tetragonal PdPtSi [I-4m2, No. 119], Ag-on-Pt substitution, substitution level 1/8 by MACE-MPA-0 (machine-learned potential) (remark: doubtful) => ΔE_sub 1.8 eV
cubic NbLi3S4 [P-43m, No. 215], As-on-S substitution, doped with 6.25% arsenic by DFT (PBEsol) => net magnetic moment of the simulation cell (spin only) 0.999 Bohr magnetons, largest local spin magnetic moment μ_spin 0.290 Bohr magnetons
rhombohedral ordered Mg0.5Cd0.5Te [R3m, No. 160], Sb-on-Mg substitution, in-plane biaxial strain of -2%, (0001) orientation (pseudocubic {111}), 1-in-7 substitution by DFT (PBEsol) => lattice constant a 4.487 Å, cell length c 23.20 Å, mean distance between the dopant and its 4 nearest neighbours 2.990 Å, per-atom volume change ΔV/V0 2.054 %
rhombohedral HgCdSTe(11-20) surface [R3m, No. 160], 8.7 Å thick by DFT-LDA => VBM depth below vacuum 5.4 eV
Janus SnSSe [P3m1], sheet, 1 layer by PBE+D3 (remark: doubtful: it includes the strain energy of another functional's geometry) => E_form -0.3 eV atom⁻¹
cubic PdCo(001) surface [Fd-3m, No. 227], 5.6 Å thick by PET-OMat-S (machine-learned potential) => surface formation energy 1.7 J/m^2
Ga2ScAlO6 [P1] by r²SCAN+rVV10 => volume 11 Å^3/atom
trigonal Mg3Sb2, Li-on-Mg substitution (7-fold site), substitution level 1/18 by DFT (PBEsol) => lattice constant a 4.553 Å, cell length c 7.130 Å, mean distance between the dopant and its 7 nearest neighbours 2.991 Å, per-atom volume change ΔV/V0 -0.786 %